First-principles data

monoclinic (P21/c) ZrO2 with Ta on 3.12% of the cation sites and N on 1.56% of the anion sites, stress-free, one quasi-random Zr31TaO63N cell / DFT-LDA (remark: not checked against measurements) / energy relative to the polar orthorhombic Pca2_1 phase: -42.8 meV per formula unit
non-crystalline SiO₂ with 4.1 surface OH per nm², reaction O-H* + O-Hf(OH)3* → (O)2Hf(OH)2* + H2O (condensation; following O-H* + HfCl4 → O-HfCl3* + HCl and then O-HfCl3* + H2O → O-HfCl2(OH)* + HCl and then O-HfCl2(OH)* + H2O → O-HfCl(OH)2* + HCl and then O-HfCl(OH)2* + H2O → O-Hf(OH)3* + HCl; the grafted Hf is bonded to one O and one OH of the surface), 1.45 nm² cell / RPBE//r2SCAN+rVV10 (remark: not checked against measurements; may be largely strain; one patch of a glass that a learned potential made) / overall reaction energy, products separated: 0.37 eV / reaction energy to the adsorbed products, before desorption: 0.35 eV / ΔE_des of the gaseous product: 0.02 eV
the aqueous conversion of [Ru(SO4)(H2O)5]⁺ (octahedral, doublet, ligand bound by 1 sulfuryl O) to [Ru(HSO4)(OH)(H2O)4]⁺ (octahedral, doublet, ligand bound by 1 sulfuryl O, protonated at sulfuryl O), balanced by liquid water; ligand, in any protonation state: sulfate / PBE0-D3(BJ)/SMD//B3LYP-D4 with no outer waters (remark: not checked against measurements) / standard Gibbs energy change at 25 °C: 8.4 kJ mol⁻¹
am-InGaZnO₄, O atom (bonded to 2 In and 1 Zn; 3.20 Å from the defect) at an O vacancy holding one H (charge -1; as H on metal; the missing O was bonded to 1 In, 1 Ga and 1 Zn; nearest metals In at 1.8 Å, Zn at 1.9 Å, Ga at 2.1 Å, In at 2.7 Å and In at 3.5 Å) / r²SCAN (remark: such values missed their lab check; a learned potential made the glass; it may ionize in a larger cell; metals trap two of the electrons, and in HSE06 such forms are almost never as stable as charge +1) / oxygen-17 quadrupolar coupling C_Q: 4.99 MHz / asymmetry parameter η of the electric field gradient tensor: 0.34
elemental ruthenium (Ru) (space group P6₃/mmc), migration of a substitutional Zr impurity atom into a neighboring V_Ru, 2.7 Å jump with fractional vector 1, 1, 0 / r2SCAN + a wind-force scattering model (remark: this method missed its lab check; its sign is often wrong in transition metals) / K (= Z*w·ρ, j ∥ jump direction, negative along the electron flow): 57 μΩ·cm
germanium (100) surface, initially bare with p(2×2) buckled dimers, with 15.6 × 10¹⁴ F atoms/cm² adsorbed, reaction 1/2 F2(g) → F(surface), 1.28 nm² cell / RPBE//r2SCAN+rVV10 (remark: r2SCAN+rVV10 missed its lab check on metals; a rebuilt layer, which a real surface needn't reach) / avg. reaction energy, zero to current coverage: -3.03 eV / incremental reaction energy, averaged from 12.5 per nm² up to this coverage: -2.95 eV
diamond cubic Si (space group Fd-3m), Zn on Si's site next to interstitial H, charge 0, C1 but nearly Cs symmetry / r²SCAN / bond length r(H–Si) at the defect centre (64-site cell, one-point Brillouin-zone sampling): 1.497 Å / total magnetic moment (spin contribution): 1 μ_B
gas-phase reaction Ni(Me-amd)2 → NiH(Me-amd) + CH3NC(CH3)NCH2, Me-amd: N,N'-dimethylacetamidinate / PBE0-D3(BJ)//ωB97M-V (remark: the same calculation in ωB97M-V missed its lab check on main-group barriers; the saddle lies below the separated products; a bond opens before this saddle, over an unknown barrier; the products need a change of spin) / ΔH‡(298 K), single step: 140.0 kJ mol⁻¹